Calculated properties

| Compound | Theory | Remark | log10 of the forward rate constant in s⁻¹ at 200 °C | log10 of the forward rate constant in s⁻¹ at 300 °C | log10 of the forward rate constant in s⁻¹ at 400 °C | Common logarithm of the rate constant of the back reaction in s⁻¹ per site, at 300 °C and unit coverages |
|---|---|---|---|---|---|---|
| CH3CC* → CH2CC* + H* on Ru(0001) | harmonic transition-state theory on RPBE//rev-vdW-DF2 | - | 4.5 | 6.0 | 7.0 | 8.1 |
| decomposition of chemisorbed or physisorbed CoI2 to surface-bound CoI and I on Co/Si-terminated CoSi(100) | harmonic transition-state theory on r2SCAN+rVV10//rev-vdW-DF2 | the same calculation in rev-vdW-DF2 missed its lab check on barriers; the energy of spin polarization is rev-vdW-DF2's; the slab's lower magnetic state isn't used | 3.5 | 5.1 | 6.2 | 11.0 |